Computed values

Compound	Space group	Theory	Calculated bandgap [eV]
VIrSi	F-43m, no. 216	hybrid DFT (HSE06)	1.15